Relaxed structures from a DFT study of the gas-phase ligand exchange SnCl2 + Si(CH3)3(N(CH3)2) → Sn(N(CH3)2)Cl + SiCl(CH3)3

They can include metastable forms and fragments. Learned potentials proposed many of the starting structures.

The reactants' complex (5 C, 2 Cl, 15 H, 1 N, 1 Si and 1 Sn atoms, singlet), relaxed in ωB97X-D3(BJ):
25
pbc="F F F"
Sn -0.303 -0.882 -2.687
Cl 1.967 -1.622 -2.401
Cl -1.344 -3.046 -2.579
C -0.178 -1.922 0.387
H 0.86 -2.189 0.154
H -0.827 -2.738 0.042
H -0.295 -1.806 1.479
N -0.541 -0.672 -0.317
C -1.994 -0.427 -0.191
H -2.305 -0.392 0.865
H -2.259 0.53 -0.667
H -2.55 -1.235 -0.693
Si 0.423 0.741 0.282
C -0.436 1.431 1.792
H 0.208 2.205 2.24
H -1.404 1.9 1.559
H -0.602 0.66 2.561
C 2.136 0.194 0.74
H 2.639 -0.314 -0.095
H 2.723 1.09 1.002
H 2.139 -0.473 1.615
C 0.468 2.026 -1.067
H -0.527 2.258 -1.477
H 0.879 2.959 -0.645
H 1.124 1.725 -1.898
